Calculated properties

ensemble Monte Carlo (on r2SCAN's valleys corrected by HSE06) predicts that zinc-blende GaP (space group F-43m) (bands: hse06, direction: fastest, kelvin: 300, field: 100, length: 50) has a peak electron drift velocity of 0.92 10⁷ cm/s, a field E at which electron vd reaches 90% of v_max of 72 kV/cm, a drop in electron drift velocity from its peak to its value at twice the peak field of 13 %, an electron drift velocity at 100 kV/cm of 0.90 10⁷ cm/s, an average energy per electron in an electric field of 100 kV/cm of 0.140 eV and an electron ⟨v⟩ over the first 50 nm travelled at F = 100 kV/cm of 0.94 10⁷ cm/s.
r2SCAN predicts that the (11-20) surface of CaScAsF2 (space group P3m1) has a γ_surf of 0.77 J/m².
r2SCAN+U gives copper(I) perrhenate (CuReO4) (space group P3121) a density of 5.13 g/cm³ and an energy above the convex hull of competing phases of 19 meV/atom. As measured, CuReO4 (phase not stated) has a density of 5.7 g/cm³.
r2SCAN+rVV10 gives a (0001)-oriented surface of Ga2MgSe2Br2 (space group R-3m) a γ_surf of 0.11 J/m².
r2SCAN gives a (110)-oriented surface of GaBi2O6 (space group P42/mnm) a γ_surf of 0.52 J/m².
r2SCAN+rVV10 predicts that V2Al2S5 (space group R3m) has a mean atomic volume of 18.9 Å3/atom.
HSE06 with spin-orbit coupling gives K4Sr3BiC4O12SF3 (space group Pmm2) a HSE06+SOC band gap of 1.31 eV, a HSE06 spin splitting at the valence band maximum of 187 meV, a linear spin-splitting coefficient at the valence band maximum (HSE06) of 2.42 eV Å, a HSE06 Rashba fraction of the VBM spin texture of 52 %, a proportion of spin along one axis at the top of the valence band (HSE06 functional) of 100 % and an overall single-axis fraction of the VBM spin texture (HSE06) of 100 %.
r2SCAN predicts that a (100)-oriented surface of In2Cu2Pd5 (space group P4/mmm) has a γ_surf of 1.46 J/m².
r2SCAN predicts that MnGe2O5 (space group Pnma) (temperature: 300) has a four-phonon contribution to the total scattering rate of heat-carrying phonons at 300 K (BTE, r2SCAN) of 9.2 % and a thermal-conductivity-weighted median phonon mean free path at 300 K from r2SCAN BTE calculations of 12.5 nm.
r2SCAN predicts that CuGe2 (space group Fm-3m) has a spin polarization P of the electric current (P < 0 for minority spin) of 0.00 %, a minimum plasma frequency over all directions of 9.19 eV, a largest plasma energy ħω_p along any direction of 9.19 eV, an electron mean free path–resistivity product λρ_0 of 7.3 10⁻¹⁶ Ω m², a ρλ along the best axis of 7.3 10⁻¹⁶ Ω m² and a resistivity–mean free path product along the least favorable axis of 7.3 10⁻¹⁶ Ω m².
HSE06+D3 gives ZnCdTe2 (space group I-42d) a calculated electronic band gap of 2.00 eV.
r2SCAN0 predicts that Rb2KBa2W2O8(AsO4) (space group P-1) has a clamped-ion dielectric permittivity ε(∞) of 2.44, a lowest optical phonon frequency at Γ of 28 cm-1 and an ω_max(Γ) with LO–TO splitting of 991 cm-1.
r2SCAN gives TaTiBa2O6 (space group Fm-3m) a spin polarization P of the electric current (P < 0 for minority spin) of 0.00 %, a minimum plasma frequency over all directions of 2.70 eV, a largest plasma energy ħω_p along any direction of 2.70 eV, an electron mean free path–resistivity product λρ_0 of 27.0 10⁻¹⁶ Ω m², a ρλ along the best axis of 27.0 10⁻¹⁶ Ω m² and a resistivity–mean free path product along the least favorable axis of 27.0 10⁻¹⁶ Ω m².
HSE06 predicts that ThHgLa2O6 (space group R-3m) has a calculated smallest valence-to-conduction band separation at the same k-point of 3.74 eV.
r2SCAN predicts that GaCuMgLi (space group P63mc) has a density of 4.28 g/cm³, an energy above the convex hull of competing phases of 69 meV/atom, an atomization energy per atom of 2.71 eV atom⁻¹ and a density of states at the Fermi level of 0.33 per eV per atom.
r2SCAN0 gives K2Hf3O6(O2) (space group Pmmn) a clamped-ion dielectric permittivity ε(∞) of 2.69, a lowest optical phonon frequency at Γ of 30 cm-1 and an ω_max(Γ) with LO–TO splitting of 994 cm-1.
r2SCAN+U gives LiFe2CrV2O8 (space group Cm) a density of 4.57 g/cm³ and an energy above the convex hull of competing phases of 28 meV/atom.
r2SCAN+rVV10 gives IrSiSe (space group P21/c) (temperature: 300, grain: 20) a phonon thermal conductivity κph in the direction where it is highest, from the Boltzmann equation with r2SCAN at 300 K of 30.16 W/mK, a r2SCAN-BTE orientationally averaged lattice thermal conductivity at 300 K in the isotopically pure limit of 27.79 W/mK, a four-phonon contribution to the total scattering rate of heat-carrying phonons at 300 K (BTE, r2SCAN) of 1.7 %, a thermal-conductivity-weighted median phonon mean free path at 300 K from r2SCAN BTE calculations of 177.3 nm, a lattice thermal conductivity κa at 300 K from r2SCAN BTE calculations of 24.11 W/mK and a lattice thermal cond. κ_latt ∥ b (T = 300 K, r2SCAN, Boltzmann eq.) of 30.16 W/mK.
r2SCAN+U gives MnBa2O4 (space group I4/mmm) (remark: without scattering by spins) a κL along a at 300 K (BTE, r2SCAN+U) of 7.44 W/mK, a b-axis κL at 300 K from the phonon BTE with r2SCAN+U of 7.44 W/mK, a κph ∥ c (300 K, BTE, r2SCAN with Hubbard U) of 2.98 W/mK, a lattice thermal conductivity along the most conductive direction at 300 K (BTE, r2SCAN+U) of 7.44 W/mK and an average lattice thermal conductivity of the isotopically pure crystal at 300 K (BTE, r2SCAN+U) of 5.96 W/mK.
Meep, on r2SCAN with the gap of HSE06 predicts that Al3Be16RuCo3Si (space group R3m) has an extinction ratio of the wire grid at 365 nm of 60.5 dB and a 365 nm transmittance as a wire-grid polarizer of 58 %.
r2SCAN+U predicts that Ti2TaNbO8 (space group P1) (remark: the magnetic order is undecided) has a net magnetization of 0.17 μB/atom.
r2SCAN+rVV10 gives a (110)-oriented surface of Bi2Sb (space group I4/mmm) a vacuum work function of 4.06 eV.
HSE06+D3 predicts that As2Te2S (space group R-3m) has an εs of 257.0.
r2SCAN+rVV10 predicts that ZnMgSe2 (space group P-4m2) has a formation energy of -1.12 eV atom⁻¹.
r2SCAN gives a (201)-oriented surface of BeLi6O4 (space group P42/nmc) a γ_surf of 0.68 J/m².
r2SCAN+rVV10 predicts that Nd9Th (space group R-3m) (remark: 4f levels left out) has a calculated electronic band gap of 0.00 eV.
r2SCAN gives alpha-molybdenum diboride (space group P6/mmm) a formation energy of -0.27 eV atom⁻¹. In experiments on it, the formation enthalpy is -96.3 kJ/mol (hexagonal, 298 K).
r2SCANh predicts that AgCuSiTe3 (space group Cc) has a net magnetization of 0.00 μB/atom.
r2SCAN predicts that Nb3VO8 (space group P-4m2) has a mean atomic volume of 12.2 Å3/atom.
r2SCAN+rVV10 gives SnBi2Sb2 (space group R-3m) a density of 8.45 g/cm³, an energy above the convex hull of competing phases of 52 meV/atom, an atomization energy per atom of 2.79 eV atom⁻¹ and a density of states at the Fermi level of 0.55 per eV per atom.
r2SCAN+D4 predicts that zirconium monotelluride (ZrTe) (space group P4/nmm) has a formation energy of -1.01 eV atom⁻¹.
r2SCAN+rVV10 predicts that sodium pentazolate (NaN5) (space group C2/c) has a K0 of 21 GPa.